First-principles data

otherwise clean InAs(110), reaction PH2* → PH* + H* (decomposition of an adsorbed fragment; the group's H moves to a surface As atom that is three or more bonds from its site) at two bonded surface atoms (In-PH2 and As-H), 1.57 nm² cell
functional: r²SCAN+rVV10
remark: the surface rearranged as it relaxed
q$_{B}$(reacting In, TS): 0.82 e
q$_{B}$(reacting P, TS): 0.01 e
q$_{B}$(reacting H, TS): -0.03 e